Computed values

| formula | space group | case | theory | density of states within about 0.4 eV of the Fermi level [states/eV per atom] | spin polarisation near the Fermi level [%] | net spin moment of the cell [μB] | largest spin moment on one atom [μB] |
|---|---|---|---|---|---|---|---|
| Mg3Y2Co2 | Cmmm | neutral Y-on-Co antisite, 35-atom cell | GGA-PBEsol | 0.803 | -4.98 | 1.257 | 0.382 |